First-principles data

LaY3Hf4O14 (space group R-3m), -1.5% biaxial strain in the (0001) plane by DFT-HSE06 → V/N 12.9 A^3/atom